Sr5N2S2 (C2/m), (010) surface, 9.7 Å film
functional: TASK
ionization potential: 2.46 eV

Ba2S3SeTi (010) (No. 71), 9.8 Å slab
functional: HISS
ionization potential: 5.12 eV

Bi3Ga2SbTe9 (No. 8), two-dimensional (2D) nanosheet, 2L
functional: r2SCAN
remark: doubtful
ionization potential: 5.05 eV

Al2SSe2 (110) (No. 44), 10.8 Å slab
functional: r2SCAN
ionization potential: 6.62 eV